Task: estimate the PBEsol result for a neutral Lu-on-Ga antisite in LuGa3 in Pm-3m (32-atom cell).
Answer: density of states within about 0.4 eV of the Fermi level 0.362 states/eV per atom

Q: What does MACE-MPA-0+D3(BJ) (machine-learned potential) give for HfIn5ScMgO12 in C2, no. 5?
A: The volume is 14.9 Å³/atom.

Task: estimate the PBEsol result for Ni substituting for Co in C15 TiCo2 in Fd-3m (1 in 16).
Answer: density of states within about 0.4 eV of the Fermi level 1.385 states/eV per atom

Q: What does r2SCAN+D3(BJ) give for Sn4Se5S3 in Cm?
A: The volume is 25.1 Å³/atom.

Q: What does PET-OMat-S (machine-learned potential) give for ordered Al0.25In0.75N in P-43m, no. 215?
A: The shear modulus (Hill average) is 69.95 GPa, the Young's modulus (Hill average) is 178.9 GPa, the energy of mixing from InN and AlN in the F-43m structure is 37.27 meV/atom, the Poisson's ratio (Hill average) is 0.279, the Vickers hardness (empirical estimate) is 10.56 GPa and the longitudinal speed of sound in a polycrystal is 6.111 km/s.

Q: What does PBE give for ordered Pt2Ge0.25Si0.75 in P2/m, no. 10?
A: The density of states within about 0.4 eV of the Fermi level is 0.270 states/eV per atom.

Q: What does SevenNet-l3i5 (machine-learned potential) give for the (11-20) surface of Si2CGe in R3m (6.7 Å film)?
A: The surface energy is 0.76 J/m2.

Task: estimate the PBEsol result for ordered Hf0.5Ti0.5Si (11-20) in R-3m, no. 166 (slab thickness = 3.8 Å).
Answer: surface energy 2.17 J/m2

Task: estimate the HSE03 result for a Si_Bi center in BiInC3N6 in R3c, no. 161 (on 1 of 4 sublattice sites).
Answer: computed gap between filled and empty levels 0.514 eV and largest spin moment on one atom 0.217 μB

Task: estimate the PET-OMat-S (machine-learned potential) result for the (11-20) surface of AgAuSSe in R3m (6.0 Å film).
Answer: surface energy 0.04 J/m2

Task: estimate the rVV10 result for a neutral Ge_S center (next to 1 Ge and 2 Sn) in ordered Sn0.25Ge0.75S0.5Se0.5 in Pm, no. 6 (32-atom supercell).
Answer: mean outward shift of the defect site's first shell of neighbours 0.117 Å and largest shift of a host atom 0.259 Å

Q: What does LDA give for Al2GeSiO7 (010) in Cm, no. 8 (slab thickness = 3.9 Å) (remark: doubtful: it includes the strain energy of another functional's geometry)?
A: The surface energy is 2.40 J/m2.

Task: estimate the PBE result for the (100) surface of TiO2(B) in C2/m (5.9 Å film).
Answer: mean distance to the nearest neighbour 1.849 Å, distance between the film's outermost nuclei 4.095 Å and shortest distance between two atoms 1.798 Å

Q: What does HSE06 give for the (11-20) surface of Cu2InScO4 in P-3m1 (6.5 Å film)?
A: The computed band gap is 1.83 eV.

Q: What does HSE06 give for AgNaClBr (11-20) in R3m, no. 160 (slab thickness = 8.3 Å)?
A: The computed band gap is 3.77 eV.

Q: What does PBEsol give for a neutral O vacancy in rutile SnO2 in P42/mnm (24-atom cell, Sn-rich)?
A: The formation energy is 1.48 eV.